Calculated properties

2H-tungsten disulfide, Si interstitial defect; r²SCAN+rVV10 with HSE06 band edges (remark: a lower state may be missing); zero phonon line (hole capture at charge +1) 0.83 eV; relaxation energy (hole capture at charge +1) 0.03 eV; emission width at 300 K (hole capture at charge +1) 0.09 eV
gaseous AlBr3(NHMe2), name: tribromo(dimethylamine)aluminium; ωB97M-V//ωB97X-D3(BJ); Al 3s share of the extra electron's orbital in the relaxed anion 38 %; Br 4p share of the extra electron's orbital in the relaxed anion 30 %; Al 3p share of the extra electron's orbital in the relaxed anion 22 %; share of the extra electron's orbital in the relaxed anion that lies outside the free atoms' occupied shells 7 %; root-mean-square radius of the extra electron's orbital in the relaxed anion 2.4 Å
2×1-reconstructed Si(100) slab with both atoms of every dimer singly H-terminated, surface Si atom (bonded to 3 Si, and to Ru of the adsorbate; level with the adsorbate-free surface's top heavy atom) beside the adsorbed product of the step Si-H* + Ru(EtCp)(dmpd) → Si-Ru(EtCp)* + Hdmpd (dmpd = 2,4-dimethylpentadienyl), adsorbed at a surface density of 0.85 × 10¹⁴ per cm²; r²SCAN on r²SCAN+rVV10 geometries (remark: the product may have lower forms); Bader charge of Si (ground state) 0.12 e; Bader charge of Si (with the core hole, counting its charge) -1.26 e
aniline adsorbed on bare α-MoO3(010), not dissociated, surface concentration 0.77E14 cm-2; r²SCAN+rVV10 (remark: the gap nearly closes, so it's sensitive to the cell and method); shortest hydrogen bond (N-H···O, from the adsorbate's H to the acceptor) 2.28 Å; largest change in C-N bond length on adsorption -0.043 Å; largest change in C-C bond length on adsorption 0.016 Å